DFT results

hexagonal Ni2In (P63/mmc), (11-20) surface, ending in Ni2In over Ni2In / r²SCAN / vacuum work function: 4.58 eV
(0 1 1) orthorhombic InRu2Y6 surface (Immm), terminated by Y over Y2Ru / r²SCAN / vacuum work function: 3.05 eV
(1 1 0) cubic Sb3Y4 surface (I-43d), terminated by a half-occupied layer of Y over Sb / r2SCAN+rVV10 / vacuum work function: 3.08 eV
(11-20) hexagonal Al3Ge2NiY3 surface (P-62m), terminated by Al over 2 Y / r²SCAN / vacuum work function: 2.82 eV
(0 1 1) orthorhombic IrPtSi4Y2 surface (Amm2), terminated by Y over Si and Ir / r²SCAN / vacuum work function: 3.35 eV
Hf2Cd (I4/mmm), (101) surface, ending in Cd over Hf / r²SCAN / vacuum work function: 4.13 eV
(11-20) hexagonal NiSc6Te2 surface (P-62m), terminated by Sc over 2 Sc / r²SCAN / vacuum work function: 3.31 eV
(1 0 1) monoclinic Ge3Ni5 surface (C2/c), terminated by NiGe over Ni3Ge / r²SCAN / vacuum work function: 4.91 eV